MoNi9Ga2 (P4/mmm), V_Mo^×, 48-atom cell, μi = μi(pure element) by r2SCAN+rVV10 -> formation energy 1.69 eV